amorphous Zr0.6La0.4O1.1N0.47 on GaN was studied in dielectric-dependent PBE0 (remark: a learned potential made the glass), where its theoretical insulator band gap equals 4.008 eV.
Within dielectric-dependent PBE0, the 4H-SiC/a-Sc0.6Al0.4O0.91N0.39 interface (remark: a learned potential made the glass) is found to have a theoretical insulator band gap of 4.698 eV.
the single-layer MoS2/a-P0.8La0.2O2.3 interface was studied in dielectric-dependent PBE0 (remark: a learned potential made the glass; this method failed its lab check), where its theoretical insulator band gap equals 9.029 eV.
the 4H-SiC/a-Si0.6Hf0.4O1.71N0.19 interface was studied in dielectric-dependent PBE0 (remark: a learned potential made the glass), where its theoretical insulator band gap equals 7.166 eV.
Within dielectric-dependent PBE0, amorphous Al0.5Hf0.5O1.07N0.46 on GaN (remark: a learned potential made the glass) is found to have a theoretical insulator band gap of 4.772 eV.
the GaN/a-B0.7Al0.3O1.5 interface was studied in dielectric-dependent PBE0 (remark: a learned potential made the glass), where its theoretical insulator band gap equals 9.244 eV.
the Ge/a-La0.8Al0.2O1.5 interface was studied in dielectric-dependent PBE0 (remark: a learned potential made the glass; this method failed its lab check), where its theoretical insulator band gap equals 5.487 eV.
Within dielectric-dependent PBE0, amorphous Sc0.9Mg0.1O1.24N0.14 on GaP (remark: a learned potential made the glass; this method failed its lab check) is found to have a theoretical insulator band gap of 4.809 eV.
the GaN/a-Al0.5In0.5O1.29N0.14 interface was studied in dielectric-dependent PBE0 (remark: a learned potential made the glass), where its theoretical insulator band gap equals 3.414 eV.
the Ge/a-B2O3 interface was studied in dielectric-dependent PBE0 (remark: a learned potential made the glass; this method failed its lab check), where its theoretical insulator band gap equals 10.384 eV.
Within dielectric-dependent PBE0, the GaN/a-Mg2Ta2O7 interface (remark: a learned potential made the glass) is found to have a theoretical insulator band gap of 6.292 eV.
amorphous Si0.6Al0.4O1.54N0.17 on 4H-SiC was studied in dielectric-dependent PBE0 (remark: a learned potential made the glass), where its theoretical insulator band gap equals 7.857 eV.
the GaN/a-Y2Zn2O5 interface was studied in dielectric-dependent PBE0 (remark: a learned potential made the glass), where its theoretical insulator band gap equals 4.536 eV.
Within dielectric-dependent PBE0, the 4H-SiC/a-Sr0.6Ti0.4O1.02N0.25 interface (remark: a learned potential made the glass) is found to have a theoretical insulator band gap of 4.726 eV.
the GaN/a-Sc0.7Mg0.3O0.82N0.35 interface was studied in dielectric-dependent PBE0 (remark: a learned potential made the glass), where its theoretical insulator band gap equals 4.190 eV.
the 4H-SiC/a-Hf0.7Ge0.3O2 interface was studied in dielectric-dependent PBE0 (remark: a learned potential made the glass), where its theoretical insulator band gap equals 6.054 eV.
Within dielectric-dependent PBE0, amorphous Ti2Y2O7 on monolayer MoS2 (remark: a learned potential made the glass; this method failed its lab check) is found to have a theoretical insulator band gap of 5.221 eV.
Within dielectric-dependent PBE0, the GaN/a-Al0.5Ti0.5O1.07N0.46 interface (remark: a learned potential made the glass) is found to have a theoretical insulator band gap of 4.099 eV.
the AlGaAs2/a-Sn0.9Zr0.1O2 interface was studied in dielectric-dependent PBE0 (remark: a learned potential made the glass; this method failed its lab check), where its theoretical insulator band gap equals 3.485 eV.
Within dielectric-dependent PBE0, the Ga2AsP/a-AlN interface (remark: a learned potential made the glass; this method failed its lab check) is found to have a theoretical insulator band gap of 3.638 eV.
Within dielectric-dependent PBE0, amorphous GeO2 on SiGe (remark: a learned potential made the glass; this method failed its lab check) is found to have a theoretical insulator band gap of 6.645 eV.
Within dielectric-dependent PBE0, amorphous TiO2 on GaN (remark: a learned potential made the glass) is found to have a theoretical insulator band gap of 4.661 eV.
amorphous Si0.7Al0.3O1.85 on monolayer MoS2 was studied in dielectric-dependent PBE0 (remark: a learned potential made the glass; this method failed its lab check), where its theoretical insulator band gap equals 8.938 eV.
the GaN/a-Be0.6Y0.4O1.2 interface was studied in dielectric-dependent PBE0 (remark: a learned potential made the glass), where its theoretical insulator band gap equals 6.712 eV.